Within GGA-PBEsol, HfSiCSn [#156] is found to have an E_f of 0.49 eV atom⁻¹.
Cs₂Pb₂Br₃I₃ [#47] (at 0.5 GPa) was studied in GGA-PBEsol, where its longest Cs bond length in the first coordination shell equals 4.426 Å and its volume change equals -2.460 %.
Within GGA-PBEsol, AlBN₂ [#156] (-3% uniaxial strain along [11-20]) is found to have an atomic volume of 8.1 Å^3/atom.
NaGe₅ [#113] was studied in PET-OMat-S (machine-learned potential), where its lowest zone-center optical phonon frequency (negative if imaginary) equals 31.81 cm^-1.